First-principles data

formula; space group; system; method; remark; result
reaction Al(CH3)3* → Al(CH3)2* + CH3* on Al-terminated RuAl(100) precovered with 2.5 (EtCp) per nm²; -; A = 1.61 nm²; optB88-vdW//rev-vdW-DF2; "the same calculation in rev-vdW-DF2 missed its lab check on clean surfaces' barriers; the barrier may be far too high, as the path may not begin at the reactant's lowest pose; the saddle has no imaginary mode on a rigid slab; the layer rearranges into a higher form than its reference, and a lower one may exist; the search may have missed a lower arrangement of the layer"; activation barrier from the adsorbed reactant 0.94 eV
substrate-free ZrO2 film 6 cation layers thick, cut parallel to the (100) plane of the non-polar Pbcn crystal; -; indexed to lattice parameters 5.0, 5.6 and 5.2 Å, clean slab with relaxed in-plane lattice vectors, areas of the bulk-truncated slab; r²SCAN on r²SCAN+rVV10 geometries; "not checked against measurements; the Pbcn crystal isn't quite a minimum; the film left that phase as it relaxed, and what it became depends on the search"; "excess energy per surface area (mean of both faces, relative to the crystal) 1.225 J/m²; energy relative to the bulk monoclinic (P21/c) phase 496.7 meV per cation; magnitude of the difference between its faces' vacuum levels 0.00 eV"
elementary step AlHI* + * → AlH* + I* on NiAl(100) with Al termination; -; -; harmonic transition-state theory on rev-vdW-DF2; this method missed its lab check on barriers; "log10 of the forward rate constant in s⁻¹ (200 °C) 11.1; log10 of the forward rate constant in s⁻¹ (300 °C) 11.3; log10 of the forward rate constant in s⁻¹ (400 °C) 11.4; log10 of the backward rate constant in s⁻¹ (300 °C, per site at unit coverages) 6.4"
gaseous WCl5(OH2); -; name: aquapentachlorotungsten; G0W0@ωB97X-D3(BJ)//ωB97X-D3(BJ); not checked against measurements; "binding energy of occupied level 7 (counted from the highest, with levels of like energy grouped) 12.9 eV; binding energy of occupied level 8 (counted from the highest, with levels of like energy grouped) 13.0 eV; binding energy of occupied level 9 (counted from the highest, with levels of like energy grouped) 13.1 eV; binding energy of occupied level 10 (counted from the highest, with levels of like energy grouped) 13.4 eV; binding energy of occupied level 11 (counted from the highest, with levels of like energy grouped) 13.8 eV; binding energy of occupied level 12 (counted from the highest, with levels of like energy grouped) 13.8 eV"
PF3(ads) on Ni2Al3(10-11) with Al termination; -; -; optB88-vdW//rev-vdW-DF2; "the same calculation in rev-vdW-DF2 missed its lab check on binding energies; an adsorbate has partly split; some starts fell apart, so it may be short-lived"; "harmonic free energy of adsorption at 10 Pa (200 °C) -0.70 eV; harmonic free energy of adsorption at 10 Pa (300 °C) -0.46 eV; harmonic free energy of adsorption at 10 Pa (400 °C) -0.22 eV"
gallium arsenide (GaAs); -; Mn atom occupying a Ga lattice site, charge 0, spin 2, about C3v symmetry, nucleus: As with 3 Ga at 2.43 to 2.44 Å and 1 Mn at 2.50 Å, 2.5 Å from the atom with the most spin, mean of 3 alike; PBEsol on HSE06 geometries; "the isotropic part lacks core polarization; in a test radical the isotropic part was over 25% off the all-electron value"; "isotropic ⁷⁵As hyperfine coupling a 7.95 MHz; axial ⁷⁵As hyperfine coupling b (A∥ = a + 2b) -2.27 MHz"
freestanding monolayer h-BN with Ag substituted at the N site; -; -; dielectric-dependent range-separated hybrid r²SCAN; such values missed their lab check; "transition level above valence band (+2/+1) 0.58 eV; transition level relative to the vacuum level (+2/+1) -7.27 eV; transition level above valence band (+1/0) 2.68 eV; transition level relative to the vacuum level (+1/0) -5.16 eV; transition level above valence band (0/-1) 6.43 eV; transition level relative to the vacuum level (0/-1) -1.41 eV"
bilayer of GaSe-type GaInS2 (S-Ga-In-S from the bottom) on GaSe in AbbA CbbC stacking; -; sites labeled bottom to top, uppercase for anions and lowercase for cations, strained to the same lattice parameter; r²SCAN+rVV10; not checked against measurements; "valence band maximum relative to the vacuum above (at 0.14 of the way from Γ to K) -6.278 eV; share of the valence band maximum on layer 1 from the bottom 70 %; share of the valence band maximum on layer 2 from the bottom 30 %; conduction band minimum relative to the vacuum above (at Γ) -4.493 eV; share of the conduction band minimum on layer 1 from the bottom 9 %; share of the conduction band minimum on layer 2 from the bottom 91 %"
elementary step CH3CH2CH2C* → CH3CH2CHC* + H* on the Al/Cu-terminated θ-CuAl2(101) surface; -; -; harmonic transition-state theory on r²SCAN+rVV10//rev-vdW-DF2; the same calculation in rev-vdW-DF2 missed its lab check on barriers; "log10 of the forward rate constant in s⁻¹ (200 °C) 5.5; log10 of the forward rate constant in s⁻¹ (300 °C) 6.8; log10 of the forward rate constant in s⁻¹ (400 °C) 7.8; log10 of the backward rate constant in s⁻¹ (300 °C, per site at unit coverages) 5.2"
amorphous indium gallium zinc oxide with an atomic ratio of In:Ga:Zn = 3:2:1; -; metal atom (of those within 4 Å) whose 1s level changes most at interstitial H (charge +1); LAK on r²SCAN geometries; "such values missed their lab check; a learned potential made the glass; some sites include a lasting rearrangement of the glass"; "size of the quadrupole coupling C_Q of ⁷¹Ga (highest of 16 sites where that is Ga) 28.8 MHz; scatter (1σ) of the size of the quadrupole coupling C_Q of ⁷¹Ga (over 16 sites where that is Ga) 5.3 MHz; size of the quadrupole coupling C_Q of ⁷¹Ga (mean over the 12 sites where it's bonded to 4 O) 19.7 MHz; size of the quadrupole coupling C_Q of ⁷¹Ga (mean over the 4 sites where it's bonded to 5 O) 18.1 MHz"
ZnF2(110) facet; -; reaction Zn(PMe3)* + PMe3(g) → Zn(PMe3)2* at a top Zn atom (originally bonded to 5 F), cell area 1.65 nm²; r²SCAN+rVV10; "not checked against measurements; a state may be metastable"; reaction energy of the ligand's uptake 0.11 eV
amorphous indium gallium zinc oxide with an atomic ratio of In:Ga:Zn = 1:2:1; -; "Zn atom (bonded to 5 O; 2.81 Å from the defect) at interstitial H (charge -1; as a hydroxyl; nearest metals Ga at 2.3 Å, Ga at 2.3 Å, Zn at 2.8 Å, Zn at 3.0 Å and In at 3.0 Å)"; DFT-r2SCAN; "such values missed their lab check; a learned potential made the glass; metals trap two of the electrons, and in HSE06 such forms are almost never as stable as charge +1; includes a lasting rearrangement of the glass"; "quadrupole coupling C_Q of ⁶⁷Zn 23.2 MHz; field-gradient asymmetry η 0.31"
TiSi2; Fddd; randomly placed Ru atoms on Ti sites, 11.9 per 100 lattice sites, or 36% of the Ti sites; DFT-PBEsol; -; "typical distance from Ru to the nearest Ru 3.19 Å; typical distance from Ru to the nearest Ti 3.13 Å; typical distance from Ru to the nearest Si 2.48 Å; typical distance from Ti to the nearest Ti 3.13 Å; typical distance from Ti to the nearest Si 2.52 Å; typical distance from Si to the nearest Si 2.48 Å"
gaseous Ti(OtBu)4; -; name: tetrakis(tert-butoxo)titanium; ωB97M-V without VV10//ωB97X-D3(BJ); -; dipole moment 1.52 D
aqueous-phase Si–Cl bond breaking induced by the OH⁻ ion in Si(SiH3)3–Cl (model cluster for halogen-etched silicon); -; 4 extra explicit H2O, [etchant] = 1 M, associative pathway; ωB97M-V/SMD//B3LYP-D4; "this method missed its lab check; no saddle was found, so a constrained structure stands in for it"; electronic energy of the first transition state relative to the separated reactants (Si-O forms) -22.7 kJ/mol
Ga dangling bond (backed by two As and one O) with added SH near the interface of Al2O3 on cation-terminated In0.5Ga0.5As(001); -; bottom cation-terminated (001) In0.5Ga0.5As/Al2O3 interface #2, site 0.3 Å into In0.5Ga0.5As; TASK; "one site in one model; one charge is only metastable; a lower structure may be missing; the passivant also bonds to other atoms; the same calculation in HSE06 missed its lab check"; "transition level above valence band of In0.5Ga0.5As (0/-1) 1.04 eV; transition level above valence band of In0.5Ga0.5As (-1/-2) 1.36 eV"
bare β-Si3N4(0001); -; "C atom (bonded to N and 3 C; C-N 1.50 Å, C-C 1.53 Å) of intact adsorbed W(NtBu)2(NMe2)2, coverage 0.67 per nm²"; HSE06 ΔSCF on r²SCAN+rVV10 geometries; "its lab check passed, but had no case like this; the surface is metastable, as it has a lower form; partly dissociated, with a bond stretched by over 18%"; core-level C 1s binding energy (from the vacuum level of the adsorbate-free surface, calibrated to one measured line) 291.52 eV
hexagonal La2O3; -; N atom occupying an O lattice site, μ_tot(q = +7) = 0 μB, μ_tot(q = +6) = 1 μB, q = +6 in a metastable atomic configuration; DFT-r2SCAN; "it has rearranged away from the named sites; one charge is never the lowest (negative U); an unsure charge correction; the carrier changes its orbital on the way; from an extrapolated curve; such barriers missed their lab check, and real ones can be far lower"; classical capture barrier from the configuration-coordinate curves (electron capture at charge +7) 0.02 eV
hydroxylated monoclinic HfO2(-111), with 2.3 terminal OH and 2.3 bridging OH per nm²; -; "band of the bend of OH bonded to two Hf (the 3rd highest in wavenumber of 4 such; one mode per cell) at the reacting site after the step O-H* + SiH3(NSi2H6) → O-SiH3* + disilazane, 1.3 nm² cell"; r²SCAN+rVV10; "not checked against measurements; the product may have lower forms"; infrared intensity (per cell, field normal to the surface) 12 km/mol
amorphous indium gallium zinc oxide with an atomic ratio of In:Ga:Zn = 2:1:2; -; "In atom (bonded to 5 O; to 6 O without the defect; 2.28 Å from the defect) at an O vacancy (charge +2; the missing O was bonded to 2 In and 1 Zn; nearest metals In at 2.3 Å, Zn at 2.6 Å, Zn at 2.8 Å, In at 2.9 Å and Zn at 3.2 Å)"; DFT-r2SCAN; "such values missed their lab check, which had only other elements; a learned potential made the glass"; "quadrupole coupling C_Q of ¹¹⁵In 246 MHz; field-gradient asymmetry η 0.54"
heavily doped InAs (F-43m) with 3.12% substitution of In by Ca ([Ca] = 5.6×10²⁰ cm⁻³); -; neutral impurity centers of point symmetry -43m, periodically repeated, lattice vectors from the r2SCAN+rVV10 pristine crystal; DFT-r2SCAN; not checked against measurements; "mean nearest-neighbor distance of Ca 2.784 Å; displacement of Ca from the lattice site 0.00 Å; mean nearest-neighbor distance of the replaced atom in the undoped host 2.634 Å"
aqueous cleavage of the Si-Si bond of SiF2-Si on an edge of a ten-atom cage cut from silicon and capped with H, as on a (100) face (a cluster model of silicon) by acid hydrolysis with H3O⁺; -; 3 further explicit waters, etchant at 1 mol/L, a second alternative to the lowest path found, direct path with no adduct; ωB97M-V/C-PCM//B3LYP-D4; "this method missed its lab check; probably too high, as the hydronium must stay beside the bond"; Gibbs energy barrier at 25 °C (largest rise from the reactants or any minimum reached first) 166.3 kJ/mol
an N vacancy with added F near the interface of h-BN on monolayer WSe2; -; 1.9 Å into the h-BN from interface 1; HISS; "one site in one model; shallow levels aren't counted; includes a wider rearrangement of the stack; its depth differs with its charge"; "stable charge with the Fermi level at the VBM of monolayer WSe2 2 e; stable charge with the Fermi level at the CBM of monolayer WSe2 0.00 e"
Cu(CF3C(O)CC(CF3)O)(vtms) adsorbed on Al/Cu-terminated η2-CuAl(001) (axes b < c < a); -; vtms: vinyltrimethylsilane, SiC5H12; RPBE//rev-vdW-DF2; the same calculation in rev-vdW-DF2 missed its lab check; formation energy (against Cu(s), CH4(g), SiH4(g), H2O(g), HF(g) and H2(g)) 14.78 eV